trigonal Cs2YLuS4 [#164] was studied in r2SCAN+D3(BJ)-ATM, where its static dielectric constant equals 11.2.
Within GGA-PBEsol, orthorhombic RbSc2Br7 [#65] is found to have an electron effective mass of 1.02 electron masses.
Within DFT-LDA, tetragonal AlGaP2 [#115] (superlattice with a 3 + 3 repeat) is found to have a volume of 20.1 Å³ per atom.
monoclinic CsKAg2ZrS4 [#3] was studied in SCAN+rVV10, where its electron effective mass equals 0.41 electron masses.
rhombohedral Pb4HgSe2Te3 [#160] was studied in rev-vdW-DF2, where its volume equals 31.1 Å³ per atom.
Within r2SCAN+D3(BJ), orthorhombic Mg7ZnO8 [#65] (remark: doubtful: it includes the strain energy of another functional's geometry) is found to have a formation energy of -2.92 eV per atom.
Within HSEsol, trigonal Al4N3P [#156] is found to have a bulk modulus of 164 GPa.
hexagonal TiAuZn4 [#191] (same cell size and shape as ZrAuZn4) was studied in r2SCAN meta-GGA, where its phonon-limited resistivity at 300 K equals 31.7 μΩ cm.